Crystal; Symmetry; Case; Method; Remark; Result
BiSb; R3m; +4.5% biaxial strain in the (11-20) plane; PBE+D3(BJ); -; "total energy per atom referenced to zero strain 28.96 meV atom⁻¹; average in-plane stress (tensile positive) 2.900 GPa"
AgCuZr4; C2/m, no. 12; under biaxial strain of +1.5% in the (010) plane; DFT (r2SCAN); -; "a 12.13 angstrom; cell parameter along the b axis 3.206 angstrom; lattice parameter c 6.626 angstrom; mass density 7.178 g/cc; average distance from each atom to its closest neighbor 2.931 angstrom; minimum first-shell coordination distance d_min of Cu 2.907 angstrom"
AsTa; I41md, no. 109; under biaxial strain of +1.6% in the (001) plane; PET-OMat-S (machine-learned potential); -; V/N 18 Å³ per atom
MoSi6W2; C222, no. 21; -; DFT (PBE); -; formation energy per atom -0.3 eV per atom
Ge4TeSe3; R3m; -; PET-OMAD-S (machine-learned potential); without LO-TO splitting; highest optical phonon frequency at Γ 156 cm^-1
FV2; Fmmm, no. 69; -; RPBE; -; theoretical electronic band gap 0.0 eV
Br3Cl3Sc2; R3, no. 146; -; r²SCAN+D3(BJ); doubtful; hole effective mass (harmonic mean over directions) 1.173 m_e
PbSSnTe; P4/mmm, no. 123; under 1 GPa; PW91; -; V/N 30 Å³ per atom
SSe3Sn2; -; two-dimensional crystal; DFT (PBE); -; formation energy per atom -0.4 eV per atom
BaFe2O6Pb; P4/mmm, no. 123; -2.4% biaxial (001) strain at constant perpendicular cell length; DFT (PBEsol); -; total magnetic moment per atom 0.7 μB per atom
Y4P2S3; P-6m2; -; DFT (r2SCAN); -; V/N 25 Å³ per atom
GeO16TiZr6; C2, no. 5; under biaxial strain of -2.4% in the (001) plane; DFT (PBE); -; theoretical electronic band gap 3.5 eV
BrPTi; P-6m2, no. 187; under biaxial strain of +1.5% in the (0001) plane; r²SCAN+rVV10; -; "total energy per atom referenced to zero strain 4.570 meV atom⁻¹; average in-plane stress (tensile positive) 2.244 GPa"
Ba4Bi3; I-43d, no. 220; under biaxial strain of +0.75% in the (111) plane; CHGNet 0.3.0 (machine-learned potential); -; "total energy per atom referenced to zero strain 0.341 meV atom⁻¹; average in-plane stress (tensile positive) 0.150 GPa"
Cu7LiO4; C2/m, no. 12; -; DFT (r2SCAN); -; formation energy per atom -0.7 eV per atom
IIn2P; P-6m2, no. 187; -; DFT-LDA; -; hole effective mass (harmonic mean over directions) 0.709 m_e
N5Ti3V2; R-3m, no. 166; under 10 GPa; TPSS; doubtful; near-Fermi-level density of states (DOS, window half-width ≈ 0.2 eV) 0.479 states/eV per atom
Au2Cd3Ni3; Pmmm, no. 47; +1.6% biaxial (001) strain at constant perpendicular cell length; DFT (PBEsol); doubtful; near-Fermi-level density of states (DOS, window half-width ≈ 0.2 eV) 0.442 states/eV per atom
OsSe2; Pa-3; -3.6% biaxial strain in the (001) plane, other dimensions held; DFT (PBE); -; theoretical electronic band gap 0.0 eV
AlGaSb6Y4; Pm, no. 6; -; DFT (r2SCAN); -; "mass density 5.404 g/cc; average distance from each atom to its closest neighbor 2.848 angstrom; a 8.851 angstrom; cell parameter along the b axis 4.426 angstrom; lattice parameter c 9.513 angstrom; cell angle beta (conventional cell) 102.7 deg"
AlGaIn2O6; P-6m2, no. 187; uniaxially strained by +0.8% along [0001]; DFT (PBEsol); -; V/N 11 Å³ per atom
CoFeNa2O4; P-3m1, no. 164; -; DFT (PBEsol); -; maximum spin magnetic moment on a single atom 4.014 μB
Co2GeNi2Si3; Pm, no. 6; -; GFN1-xTB (tight binding); -; "Hill-averaged shear modulus G_H 50.20 GPa; modulus of elasticity (Hill average) 132.9 GPa"
AlGa5P6; Cm, no. 8; under biaxial strain of -1% in the (001) plane; DFT (PBEsol); -; "hole effective mass (harmonic mean over directions) 0.236 m_e; total energy per atom referenced to zero strain 2.695 meV atom⁻¹; average in-plane stress (tensile positive) -2.028 GPa"